Within DFT (PBEsol), ordered Hg0.75Zn0.25S0.75Se0.25 (P3m1, no. 156) is found to have an elastic constant C44 of 14.84 GPa, a ν_VRH of 0.370, a polycrystalline P-wave velocity of 3.389 km/s, a polycrystalline transverse sound velocity of 1.538 km/s and a Debye temperature (elastic) of 177.5 K.
Within PET-OMAD-S (machine-learned potential), ordered In0.4Al0.6As0.2Sb0.8 (R3m, no. 160) is found to have an elastic constant C44 of 21.62 GPa, a ν_VRH of 0.281, a Vickers hardness HV from an empirical formula of 3.732 GPa, a polycrystalline P-wave velocity of 4.095 km/s, a polycrystalline transverse sound velocity of 2.259 km/s and a Debye temperature (elastic) of 241.4 K.
Y2TeH4 (R-3m, no. 166) was studied in MACE-MPA-0 (machine-learned potential), where its elastic constant C44 equals 41.21 GPa, its ν_VRH equals 0.218, its polycrystalline P-wave velocity equals 5.268 km/s, its polycrystalline transverse sound velocity equals 3.164 km/s and its Debye temperature (elastic) equals 432.2 K.
Pb3GeSn2 (P3m1, no. 156) was studied in PET-OMat-S (machine-learned potential), where its elastic constant C44 equals 10.78 GPa, its ν_VRH equals 0.332, its polycrystalline P-wave velocity equals 2.638 km/s, its polycrystalline transverse sound velocity equals 1.323 km/s and its Debye temperature (elastic) equals 131.5 K.
Zr2Ru3Si (R-3m, no. 166) was studied in PET-OMat-S (machine-learned potential), where its elastic constant C44 equals 35.58 GPa, its ν_VRH equals 0.385, its polycrystalline P-wave velocity equals 5.290 km/s, its polycrystalline transverse sound velocity equals 2.288 km/s and its Debye temperature (elastic) equals 304.1 K.
Within MACE-MPA-0 (machine-learned potential), Zr4CuZn (P4/mmm, no. 123) is found to have an elastic constant C44 of 68.16 GPa, a ν_VRH of 0.338, a polycrystalline P-wave velocity of 4.728 km/s, a polycrystalline transverse sound velocity of 2.341 km/s and a Debye temperature (elastic) of 288.4 K.
Within PET-OMat-S (machine-learned potential), CaCuAl (P-62m, no. 189) is found to have an elastic constant C44 of 40.40 GPa, a ν_VRH of 0.272, a polycrystalline P-wave velocity of 5.133 km/s, a polycrystalline transverse sound velocity of 2.873 km/s and a Debye temperature (elastic) of 350.5 K.
Within PET-MAD-S 1.6 (machine-learned potential), CsAg3Se2 (P-3m1, no. 164) (remark: doubtful: it relaxed to a cell whose proportions differ from the given one's by over 8%) is found to have an elastic constant C44 of 12.56 GPa, a ν_VRH of 0.266, a polycrystalline P-wave velocity of 2.009 km/s, a polycrystalline transverse sound velocity of 1.134 km/s and a Debye temperature (elastic) of 117.3 K.
Within MACE-MPA-0 (machine-learned potential), BaAu3Ga2 (P6/mmm, no. 191) is found to have an elastic constant C44 of 18.35 GPa, a ν_VRH of 0.371, a polycrystalline P-wave velocity of 2.901 km/s, a polycrystalline transverse sound velocity of 1.314 km/s and a Debye temperature (elastic) of 156.4 K.
Ta4Ti3 (P6/mmm, no. 191) was studied in SevenNet-l3i5 (machine-learned potential), where its elastic constant C44 equals 37.22 GPa, its ν_VRH equals 0.410, its polycrystalline P-wave velocity equals 4.290 km/s, its polycrystalline transverse sound velocity equals 1.673 km/s and its Debye temperature (elastic) equals 216.5 K.
Cr2Tl (I4/mmm, no. 139) was studied in PET-OMat-S (machine-learned potential), where its elastic constant C44 equals 52.63 GPa, its ν_VRH equals 0.308, its polycrystalline P-wave velocity equals 3.810 km/s, its polycrystalline transverse sound velocity equals 2.005 km/s and its Debye temperature (elastic) equals 261.0 K.
Ca2AgIn (P4/mmm, no. 123) was studied in PET-OMat-S (machine-learned potential), where its elastic constant C44 equals 26.34 GPa, its ν_VRH equals 0.294, its polycrystalline P-wave velocity equals 3.518 km/s, its polycrystalline transverse sound velocity equals 1.901 km/s and its Debye temperature (elastic) equals 209.9 K.
Within MACE-MPA-0 (machine-learned potential), CaAgGa2Ge (I4mm, no. 107) is found to have an elastic constant C44 of 18.74 GPa and a ν_VRH of 0.347.
Hf2IrAl3 (R-3m) was studied in MACE-MPA-0 (machine-learned potential), where its elastic constant C44 equals 93.88 GPa, its ν_VRH equals 0.269, its polycrystalline P-wave velocity equals 4.997 km/s, its polycrystalline transverse sound velocity equals 2.810 km/s and its Debye temperature (elastic) equals 362.5 K.
Within SevenNet-l3i5 (machine-learned potential), FeNiP (P4/nmm, no. 129) is found to have an elastic constant C44 of 43.21 GPa, a ν_VRH of 0.370, a polycrystalline P-wave velocity of 5.940 km/s, a polycrystalline transverse sound velocity of 2.697 km/s and a Debye temperature (elastic) of 409.0 K.
Within r2SCAN meta-GGA, AgSn3 (P4/mmm, no. 123) is found to have an elastic constant C44 of 1.83 GPa, a direction-averaged ωp of 8.798 eV, an unscreened plasma energy in the basal plane of 8.905 eV, a c-axis Drude plasma frequency of 8.580 eV, a bulk resistivity × MFP, directional mean of 8.425 10⁻¹⁶ Ω m² and a resistivity–mean free path product in the basal plane of 8.553 10⁻¹⁶ Ω m².
Within SevenNet-l3i5 (machine-learned potential), AgHg2GaSe4 (I-42m, no. 121) is found to have an elastic constant C44 of 18.44 GPa, a ν_VRH of 0.364, a polycrystalline P-wave velocity of 3.094 km/s, a polycrystalline transverse sound velocity of 1.428 km/s and a Debye temperature (elastic) of 157.1 K.
Within PET-OMat-S (machine-learned potential), In3PSb2 (P3m1, no. 156) is found to have an elastic constant C44 of 16.91 GPa, a ν_VRH of 0.289, a Vickers hardness HV from an empirical formula of 3.064 GPa, a polycrystalline P-wave velocity of 3.632 km/s, a polycrystalline transverse sound velocity of 1.980 km/s and a Debye temperature (elastic) of 204.8 K.
Ta4Ni3 (P6/mmm) was studied in PET-OMat-S (machine-learned potential), where its elastic constant C44 equals 75.03 GPa, its ν_VRH equals 0.300, its polycrystalline P-wave velocity equals 4.713 km/s, its polycrystalline transverse sound velocity equals 2.520 km/s and its Debye temperature (elastic) equals 341.5 K.
AgGa3As2Te2 (P-4m2) was studied in PET-OMAD-S (machine-learned potential), where its elastic constant C44 equals 27.40 GPa, its ν_VRH equals 0.314, its polycrystalline P-wave velocity equals 3.836 km/s, its polycrystalline transverse sound velocity equals 1.996 km/s and its Debye temperature (elastic) equals 223.9 K.
Within MACE-MPA-0 (machine-learned potential), Cu2YGaS4 (I-4) is found to have an elastic constant C44 of 11.18 GPa, a ν_VRH of 0.413, a polycrystalline P-wave velocity of 4.352 km/s, a polycrystalline transverse sound velocity of 1.671 km/s and a Debye temperature (elastic) of 203.4 K.
Within PET-OMat-S (machine-learned potential), RuPt3Ni2 (P3m1, no. 156) is found to have an elastic constant C44 of 31.98 GPa, a ν_VRH of 0.383, a polycrystalline P-wave velocity of 4.441 km/s, a polycrystalline transverse sound velocity of 1.935 km/s and a Debye temperature (elastic) of 270.2 K.
Within PET-OMAD-S+D3(BJ) (machine-learned potential), GeGaAsSe (P3m1, no. 156) is found to have an elastic constant C44 of 23.55 GPa and a ν_VRH of 0.230.
Within MACE-MPA-0+D3(BJ) (machine-learned potential), Cd2Mg5S7 (R3m, no. 160) is found to have an elastic constant C44 of 14.63 GPa, a ν_VRH of 0.370, a polycrystalline P-wave velocity of 5.299 km/s, a polycrystalline transverse sound velocity of 2.408 km/s and a Debye temperature (elastic) of 283.3 K.